Al3CuY3Ge2 (space group P-62m) | r2SCAN | D_calc: 5.230 g/cm^3 | mean nearest-neighbour distance: 2.724 Å | unit-cell edge length a: 7.008 Å | lattice constant c: 4.154 Å | average of the 9 shortest interatomic distances from the Cu site: 2.693 Å
MoGeAs (space group P3212) | r2SCAN | D_calc: 8.615 g/cm^3 | mean nearest-neighbour distance: 2.702 Å | unit-cell edge length a: 4.835 Å | lattice constant c: 6.955 Å | average of the 10 shortest interatomic distances from the As site: 2.757 Å
Sr4K (space group R-3m) | r2SCAN | D_calc: 2.192 g/cm^3 | mean nearest-neighbour distance: 4.169 Å | unit-cell edge length a: 6.941 Å | lattice constant c: 21.22 Å | average of the 8 shortest interatomic distances from the K site: 4.224 Å
VSnSe2Te2 (space group P3m1) | r2SCAN+rVV10 | D_calc: 6.187 g/cm^3 | mean nearest-neighbour distance: 2.726 Å | unit-cell edge length a: 3.583 Å | lattice constant c: 14.07 Å | average of the 6 shortest interatomic distances from the Sn site: 2.950 Å
HfKF5 (space group Immm) | r2SCAN | D_calc: 3.704 g/cm^3 | unit-cell edge length a: 4.144 Å | lattice constant b: 7.435 Å | lattice constant c: 9.095 Å
GeP (space group R-3m) | r2SCAN+D3(BJ) | D_calc: 3.981 g/cm^3 | mean nearest-neighbour distance: 2.334 Å | unit-cell edge length a: 3.619 Å | lattice constant c: 22.86 Å | average of the 4 shortest interatomic distances from the Ge site: 2.361 Å; vs observed: GeP (tetragonal high-pressure phase (distorted NaCl), quenched, I4mm): density 4.9 g/cm³ (X-ray density)
AuLi2NaI4 (space group I-42m) | r2SCAN | D_calc: 4.311 g/cm^3 | mean nearest-neighbour distance: 2.820 Å | unit-cell edge length a: 6.612 Å | average of the 4 shortest interatomic distances from the Au site: 2.817 Å
Zn3CdHg2Se4Te2 (space group Cm) | r2SCAN | D_calc: 6.376 g/cm^3 | mean nearest-neighbour distance: 2.568 Å | unit-cell edge length a: 22.40 Å | lattice constant b: 4.260 Å | lattice constant c: 7.403 Å | β (conventional cell): 109.2 degrees
TaZrC (space group P3m1) | r2SCAN | D_calc: 10.28 g/cm^3 | mean nearest-neighbour distance: 2.232 Å | unit-cell edge length a: 3.199 Å | lattice constant c: 5.180 Å | average of the 3 shortest interatomic distances from the Ta site: 2.192 Å
SnMgLi2Te4 (space group P2/m) | r2SCAN | D_calc: 5.171 g/cm^3 | mean nearest-neighbour distance: 2.953 Å | unit-cell edge length a: 7.294 Å | lattice constant b: 4.170 Å | lattice constant c: 7.447 Å | β (conventional cell): 108.9 degrees
SnAg4 (space group C2/m) | r2SCAN | D_calc: 9.887 g/cm^3 | mean nearest-neighbour distance: 2.909 Å | unit-cell edge length a: 9.262 Å | lattice constant b: 4.261 Å | lattice constant c: 6.536 Å | β (conventional cell): 134.2 degrees; vs observed: SnAg4 (Mg type (hP2), P63/mmc): density 10 g/cm³
LaScIn2N4 (space group C2/m) | r2SCAN | D_calc: 6.996 g/cm^3 | mean nearest-neighbour distance: 2.302 Å | unit-cell edge length a: 10.82 Å | lattice constant b: 3.369 Å | lattice constant c: 6.176 Å | β (conventional cell): 98.34 degrees
Sr2Ir2Zn3Cd (space group Pm) | r2SCAN | D_calc: 7.754 g/cm^3 | mean nearest-neighbour distance: 2.668 Å | unit-cell edge length a: 5.961 Å | lattice constant b: 4.396 Å | lattice constant c: 7.514 Å | β (conventional cell): 109.3 degrees
D022 Al3Zr | r2SCAN | D_calc: 4.094 g/cm^3 | mean nearest-neighbour distance: 2.789 Å | unit-cell edge length a: 3.945 Å | lattice constant c: 8.975 Å | average of the 12 shortest interatomic distances from the Zr site: 2.921 Å; vs observed: Al3Zr (tetragonal, I4/mmm): density 4.1 g/cm³
MgBa3O4 (space group Pm-3m) | r2SCAN | D_calc: 5.414 g/cm^3 | mean nearest-neighbour distance: 2.677 Å | unit-cell edge length a: 5.354 Å | mean interatomic distance between magnesium and its 6 nearest neighbouring atoms: 2.677 Å | mean interatomic distance between barium and its 6 nearest neighbouring atoms: 2.677 Å
BaHSCl (space group P63mc) | r2SCAN | D_calc: 3.238 g/cm^3 | mean nearest-neighbour distance: 2.242 Å | unit-cell edge length a: 5.222 Å | lattice constant c: 8.940 Å | average of the 6 shortest interatomic distances from the Ba site: 3.204 Å
HgMgNi4Fe2N2 (space group I4/mmm) | r2SCAN | D_calc: 8.705 g/cm^3 | mean nearest-neighbour distance: 2.075 Å | unit-cell edge length a: 5.506 Å | lattice constant c: 7.543 Å | mean interatomic distance between mercury and its 12 nearest neighbouring atoms: 2.725 Å | mean interatomic distance between magnesium and its 12 nearest neighbouring atoms: 2.725 Å
YSrSi2 (space group Amm2) | r2SCAN | D_calc: 3.942 g/cm^3 | mean nearest-neighbour distance: 2.778 Å | mean interatomic distance between yttrium and its 7 nearest neighbouring atoms: 3.118 Å | mean interatomic distance between strontium and its 7 nearest neighbouring atoms: 3.185 Å
Mg2NiAu (space group Fm-3m) | r2SCAN | D_calc: 8.141 g/cm^3 | mean nearest-neighbour distance: 2.721 Å | unit-cell edge length a: 6.285 Å | average of the 8 shortest interatomic distances from the Au site: 2.721 Å
diamond cubic Sn, under uniaxial strain of -1% in the [110] direction | r2SCAN | D_calc: 5.594 g/cm^3 | mean nearest-neighbour distance: 2.836 Å | minimum first-shell distance around Sn: 2.836 Å | longest Sn bond length in the first coordination shell: 2.843 Å | mean transverse normal strain: 0.242 %; vs observed: unstrained Sn (grey tin, Fd-3m): density 5.75 g/cm³ (293 K)
AlMo (space group P4/mmm) | r2SCAN | D_calc: 6.729 g/cm^3 | mean nearest-neighbour distance: 2.698 Å | unit-cell edge length a: 2.698 Å | lattice constant c: 4.168 Å | average of the 12 shortest interatomic distances from the Mo site: 2.783 Å
PO2 (space group C2) | r2SCAN+D3(BJ) | D_calc: 2.203 g/cm^3 | mean nearest-neighbour distance: 1.573 Å | unit-cell edge length a: 10.62 Å | lattice constant b: 4.211 Å | lattice constant c: 9.587 Å | β (conventional cell): 117.6 degrees; vs observed: PO2 (phase not stated): density 2.537 g/cm³ (single crystal, 295.8 K)
Ga3Pb3Ge2SbO14 (space group P321) | HSE06 | D_calc: 6.858 g/cm^3 | mean nearest-neighbour distance: 1.893 Å | unit-cell edge length a: 8.488 Å | lattice constant c: 5.130 Å | average of the 8 shortest interatomic distances from the Pb site: 2.712 Å
Zr4NiCu (space group P4/mmm) | r2SCAN | D_calc: 7.136 g/cm^3 | mean nearest-neighbour distance: 2.822 Å | unit-cell edge length a: 3.221 Å | lattice constant c: 10.93 Å | average of the 8 shortest interatomic distances from the Ni site: 2.787 Å